Computed values

Crystal & Space group & Case & Functional & Remark & Calculated bandgap [eV] & experiment \\
\hline
GaZn$_{2}$AuSr & Fmm2, orthorhombic & - & HSE06 & - & 0.00 & - \\
In$_{3}$ZrHf$_{3}$ & P6$_{3}$/m, hexagonal & (0001) facet, thickness t = 10.0 Å & r2SCAN & - & 0.00 & - \\
HgCd$_{2}$S$_{3}$ & Cmc2$_{1}$, orthorhombic & (0 1 0) facet, thickness t = 10.8 Å & TM & - & 1.24 & - \\
PtPdCaGe$_{2}$ & I-4m2, tetragonal & (1 0 0) facet, thickness t = 4.3 Å & optB88-vdW & - & 0.00 & - \\
germanium ditelluride & C2/c, monoclinic & (0 0 1) facet, thickness t = 20.1 Å & PBEsol & - & 0.00 & GeTe2 (phase not stated): optical gap = 0.81 eV (film, annealed at 160 °C, partly crystallised, Tauc plot) \\
AuNbSe$_{2}$ & P6$_{3}$/mmc, hexagonal & (10-10) facet, thickness t = 8.9 Å & PBEsol & - & 0.00 & - \\
MnCa$_{5}$P$_{4}$ & Cm, monoclinic & - & r2SCAN+rVV10 & not the ground state & 0.83 & - \\
ZnCd$_{3}$STe$_{2}$Se & Pm, monoclinic & - & HSE06 & - & 0.82 & - \\
MoV & Pm-3m, cubic & (1 1 0) facet, thickness t = 6.4 Å & PBEsol & - & 0.00 & - \\
Al$_{2}$CuAu$_{6}$ & Fmmm, orthorhombic & (0 1 0) facet, thickness t = 11.2 Å & HSEsol & - & 0.00 & - \\
CaAu3Sn3 & P21/m & (010) surface, 4.7 Å film & HSE06 & - & 0.00 & - \\
Cu$_{4}$Pt$_{5}$Mo & P4/mmm, tetragonal & (1 1 0) facet, thickness t = 5.8 Å & vdW-DF-cx & - & 0.00 & - \\
thorium nitride iodide & P4/nmm, tetragonal & - & HSE06+D3(BJ) & - & 3.74 & - \\
NbW & Amm2 & - & HSE12s & - & 0.00 & - \\
Sn$_{3}$Co$_{2}$ & P6$_{3}$/mmc, hexagonal & (0001) facet, thickness t = 6.3 Å & r2SCAN & - & 0.00 & - \\
NdP & Fm-3m & (001) surface, 5.8 Å film & HSE06 & - & 0.25 & - \\
Sc5PtAu4 & P4/mmm & - & HSE06 & - & 0.00 & - \\
NbRuNiAl & F-43m & (110) surface, 8.6 Å film & HISS & - & 0.00 & - \\
BaPdGe2 & R-3m & (10-10) surface, 12.4 Å film & HSE06 & - & 0.00 & - \\
GaMnZr$_{2}$Hf$_{3}$Sb$_{2}$ & Amm2, orthorhombic & - & vdW-DF2 & - & 0.00 & - \\
AlAu$_{3}$Pd$_{4}$ & I4/mmm, tetragonal & - & BEEF-vdW & - & 0.00 & - \\
CuNiBa$_{2}$ & R3m, rhombohedral & (11-20) facet, thickness t = 6.4 Å & LDA & - & 0.00 & - \\
gallium(II) sulfide & Pnnm, orthorhombic & (0 1 0) facet, thickness t = 9.3 Å & HSE06 & - & 0.00 & bulk GaS (P63/mmc): band gap = 2.5 eV \\
Co$_{2}$Nb & Cmcm, orthorhombic & - & PBEsol & - & 0.00 & Co2Nb (MgCu2 type, Fd-3m): band gap = 0 eV (a metal, no gap) \\